Calculated properties

According to ωB97M-V//r²SCAN+rVV10, GeH₄ on fluorinated cubic bixbyite Y₂O₃(111) with F_br at 3.1 nm⁻² (0.52 intact molecules per nm²) (remark: not checked against measurements) has an adsorption energy (negative if bound) of -0.48 eV. According to ωB97M-V//r²SCAN+rVV10, the etch reaction MgF2(s) + Htfac(g) → MgF(tfac)(g) + HF(g) (tfac = trifluoroacetylacetonate) of bulk MgF2 (space group P42/mnm) (remark: only r2SCAN+rVV10 has a lab check's verdict) has an overall reaction energy per atom removed of 3.29 eV. At the rev-vdW-DF2 level, the decomposition of Co(CO)₄* to Co(CO)₃* + CO* on CH₃-covered Co/Si-terminated CoSi(100) at 5.1 CH₃/nm² (1.17 nm² surface supercell) (remark: this method missed its lab check on clean surfaces' barriers; a pose with a barely broken bond is lower; an adsorbed state may be short-lived; it may split as it lands; the barrier may be too low, as DFT didn't follow the whole path; no saddle was found on the path) shows an energy of the proposed path's top above the adsorbed reactant of 0.04 eV. According to ωB97M-V/SMD//B3LYP-D4, the aqueous cleavage of the Si-O bond of SiF-O at a bridgehead of the cage Si(OSiH2O)3SiH (a cluster model of SiO2) by HF with H3O⁺ (1 M pre-complexed etchant, +3 explicit H2O, associative route) (remark: this method missed its lab check) has a Gibbs energy of the reactant complex relative to the separated reactants (25 °C) of 34.2 kJ/mol, a Gibbs energy of the first transition state relative to the separated reactants (Si-F forms and H transfer, 25 °C) of 66.0 kJ/mol, a Gibbs energy of the first intermediate relative to the separated reactants (adduct, 25 °C) of 55.9 kJ/mol, a Gibbs energy of the second intermediate relative to the separated reactants (adduct, 25 °C) of 46.9 kJ/mol and a Gibbs energy of the product complex relative to the separated reactants (25 °C) of 10.5 kJ/mol. According to LDA on r²SCAN+rVV10 geometries, a slab model of the orthorhombic Pca21 ZrO₂ (010) surface (free-standing, 2 cation layers) (P ∥ c, 2 × (O → 2 F) per face, 27 Å² cell) (remark: not checked against measurements; it may have no barrier to the lower form; only metastable) has a surface energy (mean of both faces, relative to the crystal and free HF and H2O at 0 K) of -0.97 J/m2 and an energy relative to the bulk monoclinic (P21/c) phase and free HF and H2O at 0 K of -776.0 meV per cation. At the r²SCAN+rVV10 level, the etch step (*Si)2(*SiH)Si• + CHF3(g) → (*Si)2(*SiH)SiF + CHF2(g) (the dangling bond taking F from CHF3) on H-terminated Si(100)-(2×1) (one H per dimer atom) (1.18 nm² supercell) shows a change in the cell's outward dipole (at the transition state, from the surface before the step) of 0.25 e Å, a Hirshfeld charge of the reacting Si atom (at the transition state) of 0.08 e, a Hirshfeld charge of the reacting C atom (at the transition state) of 0.24 e, a Hirshfeld charge of the reacting F atom (at the transition state) of -0.16 e and a change in the cell's outward dipole (after the step, with any gaseous product gone, from the surface before the step) of -0.12 e Å. According to r²SCAN+rVV10, an N atom (in C9H17N2O3Ti; bonded to 2 C and Ti; one of 2 alike) of the adsorbed product of the step O-Ti(C5H5)(NMe2)2* + O3 → O-Ti(NMe2)2(C5H5O3)* (earlier: TiCp(NMe2)3 binds at O-H and loses NMe2 as HNMe2) on α-cristobalite SiO2(101) with 4.9 single silanols per nm² (coverage 0.61 per nm²) (remark: the product may have lower forms) has a shortest bond length N-C of 1.45 Å, a longest bond length N-C of 1.46 Å, a bond length N-Ti of 1.86 Å and a height above the adsorbate-free surface's top heavy atom of 1.7 Å. According to DD-PBE0 on HSE06 geometries, a rhenium-for-aluminum substitution in 2H-aluminum nitride (charge -1, spin 5/2, about C3v symmetry, nucleus: Al with 4 N at 1.85 to 1.90 Å, 3.02 Å from the atom with the most spin, mean of 9 alike) (remark: the isotropic part lacks core polarization) has an isotropic ²⁷Al hyperfine coupling a of 3.23 MHz and an axial ²⁷Al hyperfine coupling b (A∥ = a + 2b) of -0.43 MHz. According to r²SCAN with semicore states, an O atom (bonded to 4 In at 2.14 to 2.15 Å) in amorphous oxide of In and Ga in the atomic ratio 3:1 (defect-free, melt-quenched sample 6) (remark: such values missed their lab check; a learned potential made the glass) has a quadrupole coupling C_Q of ¹⁷O of -2.01 MHz. At the PBE0-D3(BJ)//ωB97X-D3(BJ) level, the gas-phase formation of Hf(NH₂)₂F₂ and HF from Hf(NH₂)F₃ and NH₃ by protonolysis (remark: the same calculation in ωB97M-V missed its lab check on transition metals' reaction enthalpies) shows a reaction enthalpy at 298 K of 108.2 kJ/mol. According to harmonic transition-state theory on optB88-vdW//rev-vdW-DF2, the reaction SiH₂Cl₂* → SiHCl₂* + H* on Ni-terminated δ-Ni₂Si(100) (b < a < c) with 22.9 Ni per nm² preadsorbed (1.05 nm² surface supercell) (remark: the same calculation in rev-vdW-DF2 missed its lab check on clean surfaces' barriers; the saddle is mainly another motion than the bond's breaking) has a log10 of the backward rate constant in s⁻¹ (300 °C, per site at unit coverages) of -3.5 and a log10 of the reaction probability per collision from the gas (300 °C) of 0.0. According to r²SCAN+rVV10, one Se atom on free-standing graphene with a four-atom hole (one C and its three neighbours) (at the maximum of the minimum-energy path through the sheet) (remark: bonds of the sheet break open) has a net spin moment of 0.00 μB. According to r²SCAN+rVV10, Pt(111)-supported Re3 cluster (lowest-energy structure found, unreacted with the surface) (remark: this method missed its lab check; the program warned about an electronic state) has a binding energy per atom against isolated adatoms (positive if bound) of 0.84 eV, an energy to detach one atom as an isolated adatom of 1.53 eV, an energy per atom relative to the bulk metal of 1.91 eV and a binding energy per atom against free atoms (positive if bound) of 6.05 eV. At the PBEsol (partly with r²SCAN force constants) + T-matrix and Boltzmann transport level, the tantalum interstitial in wurtzite gallium nitride (space group P6₃mc) (net charge +3 per defect, number density 1 x 10^20/cm^3, scattering by free charge carriers excluded) (remark: the same calculation in r2SCAN missed its lab check on dopants that give free carriers; the defect's scattering is probably a little low; rough, as a distortion around the defect is nearly unstable) shows a mean phonon-defect scattering rate (1 THz) of 320 ns⁻¹, a mean phonon-defect scattering rate (1.5 THz) of 12 ns⁻¹, a mean phonon-defect scattering rate (2 THz) of 15 ns⁻¹, a mean phonon-defect scattering rate (3 THz) of 180 ns⁻¹, a mean phonon-defect scattering rate (4 THz) of 160 ns⁻¹ and a mean phonon-defect scattering rate (6 THz) of 150 ns⁻¹. At the r²SCAN level, rutile GeO₂ (P42/mnm) with W/(W+Ge) = 2.08% (7.5×10²⁰ cm⁻³) (neutral dopant array, unrelaxed cell (undoped r2SCAN lattice), site symmetry mmm, SOC off) (remark: not checked against measurements; another form is close in energy, and other methods may prefer it; dopant states pin the Fermi level, so the carrier count is an estimate) shows a magnetic moment per dopant of 1.93 μB, a magnetic moment on W of 1.45 μB and a magnetic moment on W's neighbors of 0.04 μB. According to r²SCAN, an O atom (bonded to 2 Ga and 1 Zn; 1.89 Å from the defect) at interstitial H (charge +1; as a hydroxyl; nearest metals Zn at 2.3 Å, Zn at 2.4 Å, Ga at 2.5 Å, Zn at 2.5 Å and Zn at 2.5 Å) in amorphous oxide of Ga and Zn in the atomic ratio 1:2 (remark: not checked against measurements; a learned potential made the glass; without the cell's charged background, about 0.2 eV higher per unit of positive charge; with the core hole its sign may differ) has an initial-state O 1s binding-energy shift (relative to its element's mean in the defect-free film) of 0.21 eV and an initial-state O 1s binding-energy shift (relative to the same atom without the defect) of 0.40 eV. According to LAK on r²SCAN geometries, Fd-3m diamond doped to a level of 2.8×10²¹/cm³ by replacing 1.56% of its C with Sb (without spin-orbit coupling, periodic arrangement of neutral dopant atoms, undoped bulk r2SCAN cell dimensions) (remark: the same calculation in HSE06 missed its lab check) has a calculated change in the band gap (undoped host with as many electrons in jellium) of -0.015 eV, an optical effective mass (undoped host with as many electrons in jellium) of 0.430 m_e and a unscreened plasma energy (undoped host with as many electrons in jellium) of 2.98 eV. At the RPBE level, Al-site Mg at the [11̄0] symmetric tilt Σ3 (112) grain boundary in CsCl-type RhAl (Γ = 1/0.87 atoms/nm²) (remark: not checked against measurements) shows a segregation energy from a substitutional site in bulk RhAl (negative if bound) (most stable site) of 0.06 eV. At the transition-state theory on r²SCAN+rVV10 level, a single Cr adatom on Cu(111) (remark: this method missed its lab check on barriers; only a scale, as the barrier is under 3 kT) shows a rate per path of hopping in the easiest direction (25 °C) of 5.5e+11 s⁻¹, a rate per path of hopping in the easiest direction (100 °C) of 6.8e+11 s⁻¹, a rate per path of hopping in the easiest direction (250 °C) of 8.5e+11 s⁻¹ and a rate per path of hopping in the easiest direction (400 °C) of 9.7e+11 s⁻¹. At the ωB97M-V/SMD//B3LYP-D4 level, the breaking of the germanium-germanium bond in Ge(GeH₃)(OH)₂-GeH₃ (a molecular model of germanium) by the OH⁻ ion in water (with 4 extra explicit water molecules and 1 M etchant, via an associative route) (remark: this method missed its lab check) shows a Gibbs energy of the product complex relative to the separated reactants (25 °C) of -1.0 kJ/mol. According to HSE06 (partly with r²SCAN force constants) + T-matrix and Boltzmann transport, Cu on Mg's site in MgO (space group Fm-3m) (neutral, 1 unpaired electron, 1e20 defects/cm³) (remark: the same calculation in r2SCAN missed its lab check; leaves out scattering by the defect's spin or reorientation; from a small supercell, whose images affect the defect strongly) has a reduction of the lattice thermal conductivity at 300 K of 24 % and an added thermal resistivity at 300 K of 5.6 m K/kW. At the rev-vdW-DF2 level, an ordered monolayer of the amine C4H11N (R-NH2 → RNH2*, R = butyl) on pristine (100) face of TiN (4.48 molecules/nm², 2 per cell) (remark: this kind of calculation missed its lab check; such changes were mostly too negative; its size may be too small, as electrons can leak through the layer) shows a change in work function on coating of -1.47 eV. At the ωB97X-D3(BJ) level, gaseous MgCp(SiH3) (name: (cyclopentadienyl)(silyl)magnesium) shows a Hirshfeld charge on the Mg atom of 0.46 e, a Hirshfeld charge on the cyclopentadienyl ligand of -0.19 e and a Hirshfeld charge on the silyl ligand of -0.26 e. According to DD-PBE0 on HSE06 geometries, an antimony-for-hafnium substitution in ordered Hf₀.₅Zr₀.₅O₂ (space group Pc) (polar orthorhombic phase, Hf and Zr in alternate (001) planes, charge 0, spin 1/2, about C1 symmetry, nucleus: Zr with 7 O at 2.05 to 2.31 Å, 3.6 Å from the atom with the most spin) (remark: this charge is never the stable one; the isotropic part lacks core polarization) has an axial ⁹¹Zr hyperfine coupling b (A∥ = a + 2b) of -0.27 MHz. At the harmonic transition-state theory on r²SCAN+rVV10//rev-vdW-DF2 level, the reaction Hf(cyclo[CCHCHCHCH])Cl3* → HfCl3* + cyclo[CCHCHCHCH]* on Hf/N-terminated HfN(100) (remark: the same calculation in rev-vdW-DF2 missed its lab check on barriers) shows a log10 of the forward rate constant in s⁻¹ (200 °C) of -11.3, a log10 of the forward rate constant in s⁻¹ (300 °C) of -7.0, a log10 of the forward rate constant in s⁻¹ (400 °C) of -4.0 and a log10 of the backward rate constant in s⁻¹ (300 °C, per site at unit coverages) of 4.0. According to r²SCAN+rVV10 on rev-vdW-DF2 geometries, an ordered monolayer of the phosphonic acid C7H9O3P (R-PO(OH)2 → RPO3H* + H*, R = benzyl, H* on a surface anion) on (001) face of bare monoclinic HfO₂ (3.79 molecules/nm², 2 per cell) (remark: not checked against measurements; the surface may rebuild to a lower form; includes a rearrangement of the surface) has a reaction energy per molecule (from the uncoated surface and the gas, negative if favourable) of -4.12 eV. At the RPBE on r²SCAN geometries level, a chromium-for-titanium substitution in Ti₃SiC₂ (titanium silicon carbide) (space group P6₃/mmc) (most favorable crystallographically distinct site) shows a magnetic moment of Cr of 1.16 μB. According to r²SCAN+rVV10 with HSE06 band edges, the nitrogen interstitial in alpha-germanium selenide (remark: a lower state may be missing; unreliable, as a larger cell changes the relaxation energy greatly) has a relaxation energy (hole capture at charge -3) of 0.59 eV and a mean phonon energy (hole capture at charge -3) of 23 meV. According to PBEsol on HSE06 geometries, vanadium (V, which isn't a vacancy) on Si's site next to a vacancy of C in 4H-SiC (space group P63mc) (4H polytype, charge +2, spin 1/2, on the hexagonal site of C and the quasi-cubic site of Si, about Cs symmetry, nucleus: Si with 4 C at 1.87 to 1.89 Å, 3.11 Å from the atom with the most spin, mean of 2 alike) (remark: the isotropic part lacks core polarization) has an isotropic ²⁹Si hyperfine coupling a of -17.3 MHz and an axial ²⁹Si hyperfine coupling b (A∥ = a + 2b) of -1.45 MHz. At the PBEsol on r²SCAN+rVV10 geometries level, an orthorhombic (Pca2_1) ZrO₂(111) ferroelectric capacitor with Ru(0001) electrodes at zero bias (6 cation planes thick, hcp Ru strained to fit the film, abrupt single-domain model, polarization counted from cubic fluorite, with 1/2 O removed for each outermost cation at its top interface, at the bottom electrode) (remark: the same calculation in r2SCAN+rVV10 missed its lab check; includes any change in the interface's bonding) shows a change in the electron barrier on polarization switching (pointing away from the electrode minus toward it) of -0.24 eV. At the r²SCAN+rVV10 on r²SCAN geometries level, an extra Mn atom in hydrogenated amorphous silicon carbonitride (SiCN:H) with 39% H (charge +2, Fermi level at mid-gap, mean over cells' lowest sites) (remark: not checked against measurements; the glass is a bond-switching model; the glass settled further in some cells) shows a solution energy (against bulk Mn) of 2.76 eV and a solution energy (against a free Mn atom) of -0.70 eV. At the HSE level, a calcium-for-aluminum substitution in ordered Ga₀.₅Al₀.₅Sb (space group P4̄m2) (ordered compound, μ_i set to the pure elements) (remark: not checked against measurements) shows a formation energy with Fermi level in mid gap of 0.64 eV, a most stable charge with Fermi level in mid gap of -1 e, a formation energy with Fermi level at valence band top (charge 0) of 1.01 eV and a formation energy with Fermi level at valence band top (charge -1) of 1.18 eV.